## single Hf atom adsorbed at a close-packed step of Ta(110)
r2SCAN+rVV10 results
remark: this method missed its lab check on barriers; the slab's magnetism may be an artefact
Ehrlich–Schwoebel barrier for hopping (step-descent saddle energy minus terrace saddle energy): 1.327 eV
additional step-edge barrier for exchange descent, taken as descent saddle energy minus terrace saddle energy: 0.180 eV